Calculated properties

crystal  system  functional  remark  Ω_rel at q = 0 [Å^3]  formation energy sensitivity to equibiaxial tensile strain in the (001) plane for the defect with charge 0, ∂E_form/∂ε [meV/%]  lowest slope of formation energy vs. tensile strain among defect orientations, uniaxial stress along [100], charge 0 [meV/%]  strain sensitivity of the defect formation energy under [100] uniaxial tensile stress, signed maximum over orientations (q = 0) [meV/%]
4H-CSi  chlorine-for-carbon substitution paired with an aluminum-for-silicon substitution, in its lowest form at each charge  DFT-r2SCAN  not checked against measurements  14.7  -449  -194  -152